Sr5Mo2N7 [P-1, No. 2]
functional: r²SCAN
bulk over shear modulus: 2.06
longitudinal sound speed: 4.93 km/s
transverse sound speed: 2.68 km/s
mean sound speed: 2.99 km/s
Debye temperature: 340 K
minimum lattice thermal conductivity: 0.84 W/(m K)